Simulation summary

Task: estimate the r²SCANh result for La₂TiH₂O₄ [Fmm2, no. 42].
Answer: magnetic moment per atom 0.0 μ_B/atom